Calculated properties

At the GAM level, Fe2CuPdTe8 (space group C2/m) shows a magnetic moment per atom of 0.20 μB per atom.

At the PBEsol+SOC level, FeIr3 (space group Pm-3m) (uniaxial strain ε = +1.6% along [001]) shows a magnetic moment per atom of 0.00 μB per atom.

At the mBEEF level, CaMgCo2Si2 (space group P-3m1) shows a magnetic moment per atom of 0.19 μB per atom.

At the DFT (PBEsol) level, Gd4GeAsSe2 (space group P2/m) shows a magnetic moment per atom of 3.48 μB per atom.